DFT results

the surface reaction Ir(C2H5)F5(ads) + H(ads) → IrF5(ads) + C2H6(ads) on Ir(111) was studied in optB88-vdW//rev-vdW-DF2 (remark: the same calculation in rev-vdW-DF2 missed its lab check; the saddle is only one stage's, and another may be higher; DFT didn't follow the whole path; further bonds break past the saddle), where its activation barrier with respect to the separately adsorbed reactants equals 1.07 eV. the elementary step AlH2* + CoCl2* → AlH2Cl* + CoCl* on Al/Co-terminated CoAl(110) was studied in rev-vdW-DF2 (remark: this method missed its lab check; the saddle is only one stage's, and another may be higher; DFT didn't follow the whole path), where its activation barrier with respect to the separately adsorbed reactants equals 0.04 eV. Within optB88-vdW//rev-vdW-DF2, the elementary step H* + Ti(CH3CH(CH2)CH3)I3* → CH3CH(CH3)CH3* + TiI3* on Al3Ti(110) (Al termination) (remark: the same calculation in rev-vdW-DF2 missed its lab check; the path may rise further; only an estimate, as no saddle converged) is found to have an activation barrier with respect to the separately adsorbed reactants of 0.74 eV. the reaction Ru(dmbd)(CO)3* + O* → Ru(dmbd)(CO)2* + CO2* on Ru(10-11) (dmbd: 2,3-dimethylbutadiene) was studied in optB88-vdW//rev-vdW-DF2 (remark: the same calculation in rev-vdW-DF2 missed its lab check; only an estimate, as no saddle converged), where its activation barrier with respect to the separately adsorbed reactants equals 1.50 eV. Within r2SCAN+rVV10//rev-vdW-DF2, the surface reaction WOCl4(ads) + B(ads) → WOCl3(ads) + BCl(ads) on W(110) (remark: the same calculation in rev-vdW-DF2 missed its lab check; the barrier may be far too high, as the path may not begin at the reactant's lowest pose) is found to have an activation barrier with respect to the separately adsorbed reactants of 0.73 eV. Within optB88-vdW//rev-vdW-DF2, the reaction ScCp2Cl* + H* → ScCpCl* + CpH* on Al/Sc-terminated Al3Sc(111) (remark: the same calculation in rev-vdW-DF2 missed its lab check; DFT didn't follow the whole path; an earlier saddle may be higher) is found to have an activation barrier with respect to the separately adsorbed reactants of 0.79 eV. Within optB88-vdW//rev-vdW-DF2, the reaction MoO2Cl2* + Si* → MoO2Cl* + SiCl* on Mo/Si-terminated tetragonal MoSi2(110) (remark: the same calculation in rev-vdW-DF2 missed its lab check) is found to have an activation barrier with respect to the separately adsorbed reactants of 0.93 eV. the reaction N(CH3)2* + N2H4* → HN(CH3)2* + NH2NH* on N-terminated ε-TaN(10-11) was studied in rev-vdW-DF2 (remark: this method missed its lab check), where its activation barrier with respect to the separately adsorbed reactants equals 0.34 eV. the reaction MoCp2* + H* → Mo(Cp)* + CpH* on Si-terminated Mo3Si(110) was studied in optB88-vdW//rev-vdW-DF2 (remark: the same calculation in rev-vdW-DF2 missed its lab check; the saddle is only one stage's, and another may be higher; DFT didn't follow the whole path), where its activation barrier with respect to the separately adsorbed reactants equals 0.58 eV. the surface reaction CH3CHO(ads) + O(ads) → CH3CO(ads) + OH(ads) on Mo(110) was studied in rev-vdW-DF2 (remark: this method missed its lab check; a lower path, on which other bonds change too, may exist), where its activation barrier with respect to the separately adsorbed reactants equals 1.52 eV. the reaction Cu(acac)* + O* → Cu* + CH3C(O)2CHC(CH3)O* on Cu(111) (acac: acetylacetonate) was studied in rev-vdW-DF2 (remark: this method missed its lab check; the saddle is only one stage's, and another may be higher; DFT didn't follow the whole path), where its activation barrier with respect to the separately adsorbed reactants equals 1.16 eV. Within r2SCAN+rVV10//rev-vdW-DF2, the reaction Ti(N(CH3)2)2Cp(NH)* + H* → Ti(N(CH3)2)Cp(NH)* + HN(CH3)2* on N/Ti-terminated TiN(100) (remark: the same calculation in rev-vdW-DF2 missed its lab check) is found to have an activation barrier with respect to the separately adsorbed reactants of 1.18 eV. the Langmuir–Hinshelwood step H2O* + I* → HI* + OH* on the Ni-terminated (100) face of δ-Ni2Si (lattice parameters b < a < c) was studied in optB88-vdW//rev-vdW-DF2 (remark: the same calculation in rev-vdW-DF2 missed its lab check), where its activation barrier with respect to the separately adsorbed reactants equals 1.23 eV. Within optB88-vdW//rev-vdW-DF2, the reaction SiF* + H* → HF* + Si* on Si-terminated C54-TiSi2(111) (remark: the same calculation in rev-vdW-DF2 missed its lab check; a lower path, on which other bonds change too, may exist) is found to have an activation barrier with respect to the separately adsorbed reactants of 1.72 eV. NH3(a) + F(a) → NH2(a) + HF(a) on RuAl(100) (Al-terminated) was studied in optB88-vdW//rev-vdW-DF2 (remark: the same calculation in rev-vdW-DF2 missed its lab check; a lower minimum lies just before the saddle), where its activation barrier with respect to the separately adsorbed reactants equals 1.77 eV. Within rev-vdW-DF2, the reaction SiH4* + F* → SiH3* + HF* on Ru/Si-terminated CsCl-type RuSi(110) (remark: this method missed its lab check) is found to have an activation barrier with respect to the separately adsorbed reactants of 1.25 eV.